Computed values

With WC, we obtain for hcp calcium metal a mean magnitude of the group velocity on the Fermi surface of 3.285 10⁵ m/s.

With DFT (PBEsol), we obtain for Al1 Nb2 Sc1 in P4/mmm (remark: doubtful) a mean magnitude of the group velocity on the Fermi surface of 2.655 10⁵ m/s.

With hybrid DFT (HSE06), we obtain for Zr2AgAl in P4/mmm (+1.5% uniaxial strain along [110]) a mean magnitude of the group velocity on the Fermi surface of 4.305 10⁵ m/s, an energy difference ΔE with respect to the unstrained lattice of 0.966 meV per atom and an applied uniaxial stress (σ > 0 for tension) of 1.411 GPa.

With DFT (r2SCAN), we obtain for WC in Fm-3m (on the lattice of TiC) (remark: doubtful) a mean magnitude of the group velocity on the Fermi surface of 7.834 10⁵ m/s.

Calculations on Cu2PtNi in Pmmm (on the lattice of Ru2PtNi) with DFT (PBEsol) yield a mean magnitude of the group velocity on the Fermi surface of 2.464 10⁵ m/s, a largest on-site spin moment of 0.079 μB and a near-E_F spin polarization of -25.53 %.

With DFT-LDA, we obtain for Ta1 W1 in Fd3̄m (remark: doubtful) a mean magnitude of the group velocity on the Fermi surface of 7.224 10⁵ m/s.

Calculations on La1 Sn2 Y1 in P4/mmm with DFT (r2SCAN) (remark: doubtful) yield a mean magnitude of the group velocity on the Fermi surface of 3.076 10⁵ m/s.

Calculations on TaRuNiAl in F-43m with r2SCAN+rVV10 yield a mean magnitude of the group velocity on the Fermi surface of 3.439 10⁵ m/s.

Calculations on Ag1 Sr2 Zn1 in P4/mmm with hybrid DFT (HSE06) (remark: doubtful) yield a mean magnitude of the group velocity on the Fermi surface of 5.399 10⁵ m/s.

With DFT (r2SCAN), we obtain for Ca2 Cd1 Sr1 in P4mm (remark: doubtful) a mean magnitude of the group velocity on the Fermi surface of 3.758 10⁵ m/s.

Calculations on Ag3 Pd1 in Pm3̄m with DFT (PBEsol) yield a mean magnitude of the group velocity on the Fermi surface of 8.874 10⁵ m/s, a directionally averaged bare plasma frequency of 7.297 eV and an orientation-averaged ρλ product of 9.742 10⁻¹⁶ Ω m².

With BEEF-vdW, we obtain for Mg1 Nb2 Sc1 in P4/mmm a mean magnitude of the group velocity on the Fermi surface of 2.624 10⁵ m/s.